First-principles data

[GGA-PBEsol] AgLiO in P4/mmm: lowest Γ-point phonon frequency excluding acoustic modes (imaginary reported as negative) = 46.64 cm⁻¹
[GGA-PBE] MnSiO4 in Cmmm (remark: not the ground state): lowest Γ-point phonon frequency excluding acoustic modes (imaginary reported as negative) = 155.1 cm⁻¹
[r²SCAN] InAlSb2 in P3m1: lowest Γ-point phonon frequency excluding acoustic modes (imaginary reported as negative) = 40.00 cm⁻¹
[r2SCAN+D3(BJ)-ATM] PNbO4 in Cmcm: lowest Γ-point phonon frequency excluding acoustic modes (imaginary reported as negative) = -318.7 cm⁻¹
[r²SCAN] Hf2SnO6 in Immm: lowest Γ-point phonon frequency excluding acoustic modes (imaginary reported as negative) = -186.6 cm⁻¹
[MACE-MPA-0 (machine-learned potential)] paraelectric hexagonal YGaO3: lowest Γ-point phonon frequency excluding acoustic modes (imaginary reported as negative) = 80.24 cm⁻¹
[GGA-PBEsol] PdCd3 in Pm-3m, +1.5% uniaxial strain along [001]: lowest Γ-point phonon frequency excluding acoustic modes (imaginary reported as negative) = 93.28 cm⁻¹
[SevenNet-0 (machine-learned potential)] Na2YAuCl6 in Fm-3m: lowest Γ-point phonon frequency excluding acoustic modes (imaginary reported as negative) = -101.9 cm⁻¹
[MACE-MPA-0 (machine-learned potential)] Cs2SnGeBr6 in P4/m: lowest Γ-point phonon frequency excluding acoustic modes (imaginary reported as negative) = -109.7 cm⁻¹
[GGA-PBEsol] ordered Ta0.5Nb0.5P in Imm2, +3% biaxial strain in the (001) plane, other dimensions held: lowest Γ-point phonon frequency excluding acoustic modes (imaginary reported as negative) = 146.4 cm⁻¹
[MACE-MPA-0 (machine-learned potential)] Hg6SSe4Te in P3m1: lowest Γ-point phonon frequency excluding acoustic modes (imaginary reported as negative) = 16.04 cm⁻¹
[PET-OMAD-S (machine-learned potential)] rock salt ScS in Fm-3m, +0.75% biaxial strain in the (110) plane: lowest Γ-point phonon frequency excluding acoustic modes (imaginary reported as negative) = 317.7 cm⁻¹
[MACE-MPA-0 (machine-learned potential)] PbSe, sheet, +1% biaxial strain in its plane: lowest Γ-point phonon frequency excluding acoustic modes (imaginary reported as negative) = 26.93 cm⁻¹
[PET-OMAD-S+D3(BJ) (machine-learned potential)] clinocervantite (SbO2), -1.5% uniaxial strain along [100]: lowest Γ-point phonon frequency excluding acoustic modes (imaginary reported as negative) = 84.55 cm⁻¹
[PBE+D3(BJ)+U] RbMg2AsS in I-4m2: lowest Γ-point phonon frequency excluding acoustic modes (imaginary reported as negative) = 48.31 cm⁻¹
[PET-OMat-S (machine-learned potential)] CuZn2AlSe4 in I-42m: lowest Γ-point phonon frequency excluding acoustic modes (imaginary reported as negative) = 65.43 cm⁻¹
[PET-MAD-S 1.6 (machine-learned potential)] rock-salt RbH in Fm-3m, -0.75% biaxial strain in the (001) plane: lowest Γ-point phonon frequency excluding acoustic modes (imaginary reported as negative) = 430.7 cm⁻¹
[SevenNet-0 (machine-learned potential)] BaZnNF in P4/nmm: lowest Γ-point phonon frequency excluding acoustic modes (imaginary reported as negative) = 40.67 cm⁻¹
[r²SCAN] Ta2MoLi in Fm-3m, on the lattice of Ta2MoZn: lowest Γ-point phonon frequency excluding acoustic modes (imaginary reported as negative) = 104.8 cm⁻¹
[RPBE] MoS2, two-dimensional crystal: lowest Γ-point phonon frequency excluding acoustic modes (imaginary reported as negative) = 271.8 cm⁻¹
[SevenNet-0 (machine-learned potential)] ordered CoGe0.25Si0.75 in R3: lowest Γ-point phonon frequency excluding acoustic modes (imaginary reported as negative) = 149.4 cm⁻¹
[GGA-PBE] WHfTe4, two-dimensional crystal: lowest Γ-point phonon frequency excluding acoustic modes (imaginary reported as negative) = 50.24 cm⁻¹
[r²SCAN] HfZrO4 in Pc: lowest Γ-point phonon frequency excluding acoustic modes (imaginary reported as negative) = 108.8 cm⁻¹, orientationally averaged electronic relative permittivity εr,∞ = 4.699, n∞ (orientational average) = 2.168
[GGA-PBE] Ag2GaAlO4 in P-3m1: lowest Γ-point phonon frequency excluding acoustic modes (imaginary reported as negative) = 45.50 cm⁻¹, orientationally averaged electronic relative permittivity εr,∞ = 5.947, n∞ (orientational average) = 2.439, double refraction (ne − no) = -0.087
[SevenNet-0 (machine-learned potential)] Sr2ScNbO6 in P4/mmm: lowest Γ-point phonon frequency excluding acoustic modes (imaginary reported as negative) = -145.7 cm⁻¹
[GFN1-xTB (tight binding)] HfTi6N7 in I4/mmm: lowest Γ-point phonon frequency excluding acoustic modes (imaginary reported as negative) = 73.01 cm⁻¹
[SevenNet-l3i5 (machine-learned potential)] GaAlNP in P3m1, +1.6% biaxial strain in the (0001) plane: lowest Γ-point phonon frequency excluding acoustic modes (imaginary reported as negative) = 57.53 cm⁻¹
[MACE-MPA-0 (machine-learned potential)] PdNiSi4 in R-3m (remark: doubtful: it relaxed to a cell whose proportions differ from the given one's by over 8%): lowest Γ-point phonon frequency excluding acoustic modes (imaginary reported as negative) = 30.76 cm⁻¹
[GGA-PBEsol] wurtzite GaN in P63mc, +3% biaxial strain in the (0001) plane, other dimensions held: lowest Γ-point phonon frequency excluding acoustic modes (imaginary reported as negative) = 139.1 cm⁻¹, orientationally averaged electronic relative permittivity εr,∞ = 6.238, n∞ (orientational average) = 2.498; vs observed: unstrained GaN (hexagonal, P63mc): electronic permittivity 5.35 (298 K), refractive index 2.4
[GGA-PBEsol] SiO2 in P3121, +1.2% biaxial strain in the (0001) plane: lowest Γ-point phonon frequency excluding acoustic modes (imaginary reported as negative) = 113.3 cm⁻¹, orientationally averaged electronic relative permittivity εr,∞ = 2.466, n∞ (orientational average) = 1.570, double refraction (ne − no) = 0.006; vs observed: unstrained SiO2 (quartz (amethyst), P3121): size of the birefringence 0.009 (single crystal); unstrained SiO2 (quartz, P3121): refractive index 1.553 (at 589.3 nm, 293 K); unstrained SiO2 (α-quartz, P3121): electronic permittivity 2.4
[r²SCAN] ordered AlP0.25As0.75 in Amm2: lowest Γ-point phonon frequency excluding acoustic modes (imaginary reported as negative) = 79.88 cm⁻¹, orientationally averaged electronic relative permittivity εr,∞ = 7.977, n∞ (orientational average) = 2.824
[Tersoff (force field)] ordered Si0.5Ge0.5 in P21/m, +2.4% biaxial strain in the (001) plane: lowest Γ-point phonon frequency excluding acoustic modes (imaginary reported as negative) = 123.7 cm⁻¹